{"formula": "single W adatom on the Cu(111) surface alloy with 25 at.% Ti in the outermost layer", "xc": "r²SCAN+rVV10", "remark": "the added element's arrangement is assumed", "shortest adatom–Ti bond length at the saddle point of the hop with the lowest activation energy [Å]": 2.19, "vertical distance above the clean surface's outermost atom at the saddle of the minimum-barrier hop [Å]": 1.58, "net Bader charge at the saddle point of the lowest-energy hopping path [e]": -0.16, "Hirshfeld spin moment (absolute value) of the diffusing adatom at the top of the lowest hopping barrier [μB]": 0.34}